When the aqueous-phase reaction between H2O and GeH(OH)3 forming H2 and Ge(OH)4 (undissociated molecules at 1 mol/L in pure water, no explicit solvent) is calculated with LC-ωPBE-D3(BJ)/SMD//B3LYP-D4 (remark: checked against only a few measurements), the Gibbs energy of reaction at 25 °C is -12.5 kJ/mol. When the surface reaction CHC_ads → C2_ads + H_ads on Ru(0001) with 3.9 × 10¹⁴ cm⁻² of preadsorbed CN (1.02 nm² cell) is calculated with rev-vdW-DF2, the C-H distance in the transition state (breaking bond) is 1.61 Å, the magnitude of the transition state's imaginary frequency (rigid slab) is 947 cm-1, the net Bader charge on the adsorbate in the transition state is -0.78 e and the zero-point correction to the forward barrier is -0.16 eV. When wurtzite GaN with Sc on 16.7% of the cation sites ((0001) film at +1% biaxial strain, one quasi-random Ga40Sc8N48 cell) is calculated with DFT-PBEsol (remark: not checked against measurements), the longitudinal sound speed along c at open circuit is 7.25 km/s. When the gas-phase reaction GaCl2(NHtBu) → GaCl2 + NHtBu is calculated with ωB97M-V//PBE0-D3(BJ) (remark: not checked against measurements), the bond dissociation enthalpy at 298 K is 335.9 kJ/mol, the Gibbs energy of reaction at 298 K and 1 bar is 283 kJ/mol, the Gibbs energy of reaction at 500 K and 1 bar is 244 kJ/mol and the Gibbs energy of reaction at 700 K and 1 bar is 206 kJ/mol. We ran DFT-HSE06 on a nearest-neighbor Mg_{In}–V_{In} pair in bixbyite indium sesquioxide (charge 0, spin 1, on the In site with 6 O at a mean 2.18 Å and the In site with 6 O at a mean 2.19 Å, about C1 symmetry, nucleus: O with 3 In at 2.06 to 2.15 Å, 3.61 Å from the atom with the most spin) and found that its net p spin on the atom (in its PAW sphere) is 0.023 electrons. We ran DFT-r2SCAN on an In atom (bonded to 4 O; 2.59 Å from the defect) at interstitial H (charge +1; as a hydroxyl; nearest metals In at 2.6 Å, In at 2.6 Å, Zn at 3.7 Å, Zn at 3.7 Å and Zn at 3.8 Å) in low-density amorphous structure of InGaZnO4 at 4.75 grams per cubic centimetre (remark: such values missed their lab check, which had only other elements; a learned potential made the glass; the sign means little, as η is near 1) and found that its quadrupole coupling C_Q of ¹¹⁵In is -210 MHz and its field-gradient asymmetry η is 0.98. When an orthorhombic (Pca2_1) Hf0.5Zr0.5O2(001) ferroelectric capacitor with W(110) electrodes at zero bias (8 cation planes thick, ordered alloy, bcc W strained to fit the film, abrupt single-domain model, polarization counted from cubic fluorite, with 1/2 O added and 1/2 H added for each outermost cation at its top interface, polarized away from the top interface, at the interface that the polarization points away from) is calculated with r2SCAN+rVV10 (remark: not checked against measurements), the distance from the film's outermost cations to the electrode's first plane is 3.09 Å, the buckling of the electrode's first plane is 0.25 Å, the Bader charge of the nearer half of the electrode is 8.03 e/nm², the mean Bader charge of the film's outermost H is -0.46 e, the mean Bader charge of the film's outermost O is -1.22 e and the greatest height of the film's H beyond its outermost cations is 2.07 Å. We ran r2SCAN-D4//ωB97X-D3(BJ) on the gas-phase dissociative ionization e⁻ + NMe2Pr → CH2NMe2 + C2H5⁺ + 2 e⁻ (parent molecule: N,N-dimethylpropylamine) and found that its thermochemical threshold energy at 0 K is 11.26 eV. We ran ωB97M-V/SMD//B3LYP-D4 on the intermediate in the aqueous cleavage of the Ti-N bond of Ti(OH)3-NH2 (a cluster model of the oxidised surface of a nitride of Ti) by F⁻ (3 further explicit waters, etchant at 1 mol/L, a path on which the metal first binds the new group; at this point: with the bond whole and a new group other than water on the metal) and found that its Ti-N Wiberg bond order (bond to the leaving group) is 0.34, its intrinsic atomic orbital charge on the central Ti is 1.42 e, its intrinsic atomic orbital charge on the leaving N is -0.79 e and its Ti-F Wiberg bond order (new bond) is 0.54. We ran rev-vdW-DF2//PBE0-D3(BJ) on the gas-phase reaction Al(N(CH3)2)I2 → AlHI2 + CH3NCH2 (remark: the same calculation in ωB97M-V missed its lab check on main-group barriers; the saddle lies below the separated products) and found that its activation enthalpy at 298 K (one step) is 144.5 kJ/mol. We ran r2SCAN+rVV10 on Ir_4/ML-MoS2 (ML = monolayer) (lowest flat-lying form) and found that its shortest Ir-Ir distance within the cluster is 2.34 Å, its shortest distance to a surface S atom is 2.15 Å, its net Bader charge on the cluster is 0.36 e, its net Hirshfeld spin moment on the cluster is 0.0 μB and its adhesion energy against the free cluster frozen in this shape (positive if bound) is 5.57 eV. When the C-O pair (interstitial C and interstitial O) in CuAl2 (I4/mcm) (θ phase structure, 96-site supercell) is calculated with DFT-r2SCAN, the C-O distance (in the most stable configuration found) is 3.50 Å. We ran DFT-HSE06 on interstitial carbon near the interfaces of SiO2 on the polar basal faces of 4H-SiC (6.1 Å into the 4H-SiC from interface 2, the C face, (000-1), of 4H-SiC against SiO2, bonded to 1 C + 2 Si at charge +2, bonded to 4 Si at charge -2) (remark: one site in one model; shallow levels aren't counted; a lower state of another sort isn't counted; the defect moves or rebonds away from this site) and found that its stable charge with the Fermi level at the VBM of 4H-SiC is 2 e and its stable charge with the Fermi level at the CBM of 4H-SiC is -2 e. We ran RPBE//rev-vdW-DF2 on the reaction CH3N(CH3)CH2CH2NCH3* → CH3NCH2CHN(CH3)CH3* + H* on Ni/Si-terminated NiSi(111) and found that its activation barrier from the adsorbed reactant is 1.44 eV. We ran r2SCAN+rVV10 on the ligand transfer F* + Al(C2H5)3 → C2H5* + AlF(C2H5)2, which hands C2H5 to a top Zn atom (originally bonded to 4 F and 1 O) on fluorinated wurtzite ZnO(10-10), with 11.9 F per nm² (1.34 nm² cell) (remark: not checked against measurements; the surface is metastable, as it has a lower form) and found that its reaction energy (from the separated reactants to the separated products) is -0.56 eV. When an O atom (bonded to 2 In and 1 Ga; 3.64 Å from the defect) at an O vacancy (charge 0; the missing O was bonded to 1 In and 1 Ga; nearest metals Ga at 1.6 Å, In at 1.7 Å, Ga at 2.8 Å, Zn at 3.0 Å and Ga at 3.7 Å) in amorphous In-Ga-Zn-O (In:Ga:Zn = 1:4:1) is calculated with DFT-r2SCAN (remark: not checked against measurements; a learned potential made the glass; with the core hole its sign may differ), the initial-state O 1s binding-energy shift (relative to its element's mean in the defect-free film) is -0.69 eV and the initial-state O 1s binding-energy shift (relative to the same atom without the defect) is -0.16 eV. We ran ωB97M-V//ωB97X-D3(BJ) on the gas-phase dissociation SiCl2(OSiH3)⁺ → SiCl2 + SiH3O⁺ (rearranged) (remark: not checked against measurements) and found that its dissociation energy at 0 K is 2.57 eV. We ran DFT-r2SCAN on GaN (wurtzite), Sc content 29.2% of cation sites (stress-free, one quasi-random Ga34Sc14N48 cell, single domain) (remark: not checked against measurements) and found that its piezoelectric constant e33 is 1.48 C/m², its piezoelectric constant e31 is -0.50 C/m², its piezoelectric constant e15 is -0.25 C/m² and its piezoelectric constant e31,f of a clamped film is -1.18 C/m². We ran HSE06 on r2SCAN geometries on a Ga atom (bonded to 5 O; to 4 O without the defect; 2.75 Å from the defect) at interstitial H (charge -1; as H on metal; nearest metals In at 1.8 Å, Zn at 1.9 Å, Ga at 2.7 Å, In at 2.9 Å and In at 3.3 Å) in amorphous In-Ga-Zn-O (In:Ga:Zn = 3:1:1) (remark: such values missed their lab check; a learned potential made the glass; usually not the lowest form at this charge) and found that its quadrupole coupling C_Q of ⁷¹Ga is 25.0 MHz. We ran DFT-r2SCAN on S at the fcc Cu Σ7(111) twist grain boundary (one solute atom per 1.16 nm²) (remark: only its sign was checked against measurements) and found that its Rice-Wang change in the work of separation per solute atom (negative if embrittling) (solute at its most stable site on either fracture surface) is -1.69 eV and its change in the work of separation per area (solute at its most stable site on either fracture surface) is -0.23 J/m². We ran ωB97M-V/SMD//B3LYP-D4 with 12 explicit outer waters on [CeF5(H2O)2]− in water (pentagonal bipyramidal, singlet) and found that its total intrinsic atomic orbital charge on the outer waters is -0.11 e. When a nearest-neighbor F_{O}–V_{Si} pair in alpha-quartz silicon dioxide (charge +1, C1 symmetry) is calculated with PBEsol at r2SCAN's lattice (remark: further local modes may be missing), the bond length F-Si (at the defect, 72-site cell, one k-point) is 1.579 Å and the bond length O-O (at the defect, 72-site cell, one k-point) is 1.453 Å. When interstitial O in amorphous In-Ga-Zn oxide (In:Ga:Zn = 10:1:1) (at a site where it rests at charge 0 as a peroxide ion, with O bonded to In at 2.23 Å, In at 2.25 Å, and O bonded to Zn at 1.97 Å, In at 2.26 Å, In at 2.41 Å) is calculated with DFT-r2SCAN (remark: a learned potential made the glass; not checked against measurements, and a related check on crystals missed; one site in one model), the transition level above valence band (0/-2) is 0.75 eV. We ran HSE06 ΔSCF on r2SCAN geometries on an O atom (of a hydroxyl; neighbours In at 2.16 Å (which has 6 O), In at 2.20 Å (5 O), Ga at 2.26 Å (6 O); H at 0.989 Å; 0.99 Å from the defect) at interstitial H (charge +1; as a hydroxyl; nearest metals Ga at 2.3 Å, In at 2.5 Å, In at 2.5 Å, Ga at 2.7 Å and Ga at 2.9 Å) in amorphous In-Ga oxide (In:Ga = 1:2) (remark: a learned potential made the glass; without the cell's charged background, about 0.2 eV higher per unit of positive charge) and found that its core-level O 1s binding-energy shift (relative to its element's mean in the defect-free film) is 1.20 eV.